Calculated properties

## amorphous TiO2 film surface with an areal OH density of 4.1/nm², H2 adsorbed on a full inhibitor layer of acetylacetone (enol) (bound by Hacac + OH* → C5H7O2* + H2O; 2.0 per nm²), 1.46 nm² cell
r²SCAN+rVV10 results
remark: one patch of a glass that a learned potential made
nearest-neighbour distance from the molecule's H to surface Ti: 3.17 Å
net molecular charge in the adsorbed state (Bader partitioning): 0.00 e